{"formula": "Ni9VZn2", "sg": "No. 123", "xc": "DFT (r2SCAN)", "magnetisation [T]": 0.22, "spin polarisation at Fermi level [%]": -69}
{"formula": "Ba2F2O2Pd", "sg": "No. 139", "xc": "DFT (r2SCAN)", "magnetisation [T]": 0.015, "spin polarisation at Fermi level [%]": -43}
{"formula": "Mn5Sb4", "sg": "No. 187", "xc": "DFT (r2SCAN)", "magnetisation [T]": 1.14, "spin polarisation at Fermi level [%]": -30}
{"formula": "M-EuO4Ta", "xc": "DFT (r2SCAN)", "magnetisation [T]": 0.92}
{"formula": "Ni10ScZr", "sg": "No. 47", "xc": "DFT (r2SCAN)", "magnetisation [T]": 0.27, "spin polarisation at Fermi level [%]": -44}
{"formula": "NpRbS3", "sg": "No. 221", "xc": "r2SCAN+rVV10", "magnetisation [T]": 0.17, "spin polarisation at Fermi level [%]": 100}
{"formula": "CaMn2O4", "sg": "No. 88", "xc": "r2SCAN+U", "magnetisation [T]": 1.09}
{"formula": "BaGdN7Si4", "sg": "No. 186", "xc": "DFT (r2SCAN)", "magnetisation [T]": 0.51}
{"formula": "Ca2IrNi4Sb3", "sg": "No. 115", "xc": "DFT (r2SCAN)", "magnetisation [T]": 0.073, "spin polarisation at Fermi level [%]": -20}
{"formula": "GaNi4Pt2", "sg": "No. 1", "xc": "DFT (r2SCAN)", "magnetisation [T]": 0.36, "spin polarisation at Fermi level [%]": -44}
{"formula": "AlCa8In2", "sg": "No. 71", "xc": "DFT (r2SCAN)", "magnetisation [T]": 0.012, "spin polarisation at Fermi level [%]": 30}
{"formula": "Cs2P2Tc", "sg": "No. 72", "xc": "r2SCAN+rVV10", "magnetisation [T]": 0.015, "spin polarisation at Fermi level [%]": 29}